Simulation summary

monoclinic Sr₂PtSb₂ in C2/m by r2SCAN+rVV10 -> EFG tensor eigenvalue Vzz for Pt 31.6 ×10²¹ V/m², Pt-site field-gradient asymmetry parameter 0.02
1L BiOI on a Ni (100) electrode by r2SCAN+rVV10 with HSE06 band edges (remark: this method failed a lab check: a barrier's change between two contacts, against spectra) -> ΦBn -0.558 eV
orthorhombic CaIn₄ in Imma by DFT-r2SCAN -> energy above the convex hull 41 meV per atom
Ti3Nb2Co2 in C2/m by r2SCAN + SOC -> Nb orbital magnetic moment (spin quantization axis along [0.57 0 1]) -0.004 μB, Co orbital magnetic moment (spin quantization axis along [0.57 0 1]) 0.025 μB, μ_orb of Nb (spins ∥ [3 0 2̄]) 0.000 μB, μ_orb of Co (spins ∥ [3 0 2̄]) 0.020 μB